Calculated properties

PBEsol on HSE06 geometries run on monoclinic HfO2 in P21/c, fluorine–titanium complex (F(O)–Ti(Hf)), charge 0, spin 1/2, on the O site with 3 Hf at a mean 2.08 Å, about C1 symmetry, nucleus: O with 1 Ti at 2.10 Å and 3 Hf at 2.13 to 2.23 Å, 2.1 Å from the atom with the most spin finished: ¹⁷O hyperfine coupling (Axx + Ayy + Azz)/3 = 3.46 MHz, anisotropic part b of the ¹⁷O hyperfine interaction (A∥ = a_iso + 2b) = -2.42 MHz, ¹⁷O nuclear quadrupole coupling e²Qq/h = -1.12 MHz, Voronoi atomic spin population ρ = 0.018 electrons
r2SCAN on HSE06 geometries run on argutite (GeO2), aluminum–gallium complex (Al(Ge)–Ga(Ge)), charge 0, spin 1, about Cs symmetry, nucleus: O with 2 Ge at 1.86 to 1.88 Å and 1 Al at 1.87 Å, 2.62 Å from the atom with the most spin, mean of 2 alike (remark: in a test radical the isotropic part was over 25% off the all-electron value) finished: ¹⁷O hyperfine coupling (Axx + Ayy + Azz)/3 = -3.25 MHz, anisotropic part b of the ¹⁷O hyperfine interaction (A∥ = a_iso + 2b) = -4.21 MHz
DD-PBE0 on HSE06 geometries run on monoclinic ZrO2, chlorine–niobium complex (Cl(O)–Nb(Zr)), charge 0, spin 1, on the O site with 3 Zr at a mean 2.09 Å, about C1 symmetry, nucleus: O with 2 Zr at 2.04 to 2.08 Å and 1 Nb at 2.16 Å, 2.16 Å from the atom with the most spin finished: ¹⁷O hyperfine coupling (Axx + Ayy + Azz)/3 = 2.33 MHz, anisotropic part b of the ¹⁷O hyperfine interaction (A∥ = a_iso + 2b) = -1.38 MHz, ¹⁷O nuclear quadrupole coupling e²Qq/h = -1.89 MHz, Voronoi atomic spin population ρ = 0.058 electrons
r2SCAN on HSE06 geometries run on MgO in Fm-3m, substitutional lithium on the magnesium site, charge 0, spin 1/2, about C4v symmetry, nucleus: O with 5 Mg at 2.06 to 2.09 Å and 1 Li at 2.15 Å, 3.0 Å from the atom with the most spin, mean of 4 alike (remark: HSE06, which gave the structure, may spread the hole too far; in a test radical the isotropic part was over 25% off the all-electron value) finished: ¹⁷O hyperfine coupling (Axx + Ayy + Azz)/3 = -5.05 MHz, anisotropic part b of the ¹⁷O hyperfine interaction (A∥ = a_iso + 2b) = -7.76 MHz